DFT results

- a single Mo adatom on Ta(110) with Al in a quarter of its top layer: r²SCAN+rVV10 (remark: the added element's arrangement is assumed) distance to the nearest Ta atom (at the easiest hop's saddle) 2.41 Å, height above the clean surface's outermost atom (at the easiest hop's saddle) 1.77 Å, Bader charge (at the easiest hop's saddle) -0.79 e, magnitude of its Hirshfeld spin moment (at the easiest hop's saddle) 1.94 μB
- individual P adatom on the bare Ta-terminated (0001) face of θ-phase TaN: rev-vdW-DF2 distance to the nearest Ta atom (at its lowest site) 2.50 Å, height above the clean surface's outermost atom (at its lowest site) 1.83 Å, Bader charge (at its lowest site) -0.96 e, magnitude of its Hirshfeld spin moment (at its lowest site) 0.00 μB
- single Mo atom adsorbed on a pseudomorphic Ta single layer on Mo(110): r²SCAN+rVV10 (remark: the added element's arrangement is assumed) distance to the nearest Ta atom (at the easiest hop's saddle) 2.47 Å, height above the clean surface's outermost atom (at the easiest hop's saddle) 1.96 Å, Bader charge (at the easiest hop's saddle) -0.36 e, magnitude of its Hirshfeld spin moment (at the easiest hop's saddle) 1.14 μB